DFT results

With DFT (r2SCAN), we obtain for the Σ13 (320)[001] symmetric tilt grain boundary in fcc Cu (pulled perpendicular to the grain boundary at 0 K, cross-sectional lattice fixed, 50 sites, minimum width 3.6 Å, boundaries spaced 13 Å, plane waves to 450 eV, strain counted from the clean bicrystal) a distance between the Cu-Cu neighbours that the load stretches most (at 0% strain) of 2.76 Å and a radius of the largest void, to the nearest nucleus (at 0% strain) of 1.9 Å.